crystal; symmetry; case; method; remark; result
hexagonal Ni5Cu; No. 187; -; HSE06 hybrid DFT; doubtful: it includes the strain energy of another functional's geometry; enthalpy of formation -0.02 eV/atom
orthorhombic GaAlAsSb; No. 25; (010)-oriented surface, 10.5 Å thick layer; DFT-LDA; doubtful: it includes the strain energy of another functional's geometry; surface energy 0.73 J/m2
Ru3NiAl4; I4/mmm; Pt substituting for Ni, 1 in 4; HSE06 hybrid DFT; -; electronic density of states near the Fermi level (within about 0.4 eV) 0.292 states/eV per atom
Ba8N4BrClI2; P2/m; -; GGA-PBEsol; doubtful: it relaxed to a cell whose proportions differ from the given one's by over 8%; me* 0.55 m0
trigonal CrTiWN3; No. 156; neutral interstitial oxygen atom, pure-element reservoirs, 24-atom supercell; GGA-PBEsol; doubtful; defect formation enthalpy ΔHf 2.98 eV
WTiO4; Pmc21; (110) surface, 7.2 Å film; BLYP; -; conduction band minimum below the vacuum level 4.30 eV
La6Au3Cd2Cu10Sn9; P2; far pair; GGA-PBEsol; -; electronic density of states near the Fermi level (within about 0.4 eV) 0.449 states/eV per atom
monoclinic Pb5SSe3Te; No. 8; (010)-oriented surface, 8.7 Å thick layer; mBEEF; -; ionization potential (IP) 5.01 eV
tetragonal Mn2FeB2; No. 127; -; TM; doubtful: it includes the strain energy of another functional's geometry; enthalpy of formation -0.46 eV/atom
PbCdSn2Te4; C2/m; -; HSE06 hybrid DFT; doubtful: the gap is so narrow that the bands may be inverted; directionally averaged hole effective mass (harmonic mean) 0.161 m0
orthorhombic RbNaPtAs2; No. 63; silicon on the arsenic site, 1 in every 16 substituted; N12; -; substitution energy 0.86 eV
Mg4Pb4S7Se; C2/m; -; r2SCAN meta-GGA; -; "a-axis length 26.66 Å; b-axis lattice constant 3.949 Å; lattice parameter c 6.843 Å"
hexagonal Fe3Pt; No. 194; -; SevenNet-0 (machine-learned potential); -; "C44 17.87 GPa; ν (Hill average) 0.414; aggregate compressional wave velocity VP 3.981 km s⁻¹; speed of sound (shear waves, polycrystal) 1.528 km s⁻¹; Debye temperature from elastic constants 218.8 K"
tetragonal WSi; No. 129; (100)-oriented surface, 11.0 Å thick layer; HSE06 hybrid DFT; -; computed electronic band gap 0.00 eV
orthorhombic MnAl2Ge; No. 63; (001)-oriented surface, 15.7 Å thick layer; HSE06 hybrid DFT; -; net spin moment 0.52 μB per atom
cubic Nb6MnRh; No. 200; iridium on the rhodium site, 1 in every 4 substituted; GGA-PBEsol; -; electronic density of states near the Fermi level (within about 0.4 eV) 0.902 states/eV per atom
monoclinic Fe5Ni7; No. 12; (100)-oriented surface, 5.3 Å thick layer; GGA-PBEsol; -; "average nearest-neighbor distance ⟨dNN⟩ 2.423 Å; distance between the top and bottom atomic planes of the slab 3.553 Å; minimum nearest-neighbour distance 2.415 Å"
cubic MgRh4Se8; No. 216; (001)-oriented surface, 5.2 Å thick layer; r2SCAN meta-GGA; -; surface energy 0.45 J/m2
Hf2NiGeSi; -; (010) film, ca. 8 Å thick, in the ordered crystal's own setting, outermost Ge sites occupied by V; GGA-PBEsol; -; "average nearest-neighbor distance ⟨dNN⟩ 2.383 Å; thickness d from the bottommost to the topmost atom 6.309 Å; nearest-neighbour distance from a substitution site to the rest of the slab 2.554 Å"
Pt3SeS5; -; Al substituting for Pt (next to 6 S) in a sheet, 1 in 9; HISS; doubtful; conduction band minimum below the vacuum level 6.16 eV
orthorhombic LiCe2O3H; No. 71; (100)-oriented surface, 6.9 Å thick layer; BEEF-vdW; -; net spin moment 0.27 μB per atom
hexagonal TiCu3Al2; No. 194; -; HSE06 hybrid DFT; -; electronic density of states near the Fermi level (within about 0.4 eV) 0.361 states/eV per atom
Sc4SeS3; P63/mmc; neutral Sc vacancy (next to 3 S and 3 Se), 48-atom cell; r²SCAN+SOC; -; electronic density of states near the Fermi level (within about 0.4 eV) 0.442 states/eV per atom
orthorhombic Co2Ge; No. 62; (100)-oriented surface, 9.9 Å thick layer; HSE06 hybrid DFT; doubtful: it includes the strain energy of another functional's geometry; surface energy 0.73 J/m2